Calculated properties

According to r²SCAN, ScNb3C3 (P1) has a theoretical density of 6.50 g/cc, an atomization energy per atom of 7.32 eV atom⁻¹ and a DOS at the Fermi level of 0.28 per eV per atom.
According to r²SCAN, WMo2N3 (Amm2, orthorhombic) has a theoretical density of 10.57 g/cc, a formation energy with respect to competing phases of 27 meV per atom, an atomization energy per atom of 6.10 eV atom⁻¹ and a DOS at the Fermi level of 0.15 per eV per atom.